At the r2SCAN level, Ga2Pt4Ir15Ni6 (#12) shows a volume of 13.7 Å³/atom.

According to r2SCAN, In4Pd25Mo3 (#225) has a formation energy of -0.26 eV/atom.

According to the study of doping limits (r²SCAN, against HSE06's band edges), hexagonal delafossite ScCuO2 has a p-type doping limit above the valence-band top of -0.49 eV and a n-type doping limit below the conduction-band bottom of 1.74 eV.

According to r2SCAN, Hf2ZrPbB5 (P-6m2) has a density of 10.39 g/cm³, an energy above competing phases of 44 meV/atom, a cohesive energy of 6.69 eV/atom and a states at Fermi level of 0.23 per eV per atom.

At the r2SCAN level, BeHoSi (#187) shows a mean energy of a set of vacancies of 2.68 eV.

At the PBEsol level, HfLi2N2 (#194) shows a magnetic moment of 0.00 μB/atom.

At the r2SCAN level, Os3FeMn (#63) shows a volume of 13.3 Å³/atom.

According to r2SCAN, ThTb6Se8 (#12) has a bulk modulus of 78 GPa.